formula & symmetry & case & method & γ_surf [J/m2] \\
\hline
Co2Ni3(0001) surface & R-3m, no. 166 & thickness t = 10.0 Å & GGA-PBEsol & 2.20 \\